Simulation summary

PBE run on SnPbSSe(11-20) surface (R3m, No. 160), film 4.3 angstroms in thickness finished: IP = 4.71 eV
PBE0@PBE run on Cs2Pt3S2Se2 (Fmm2), (110) surface, 5.6 Å film (remark: doubtful: the step to a band edge, which was taken from another method's bands, may not hold here) finished: IP = 4.48 eV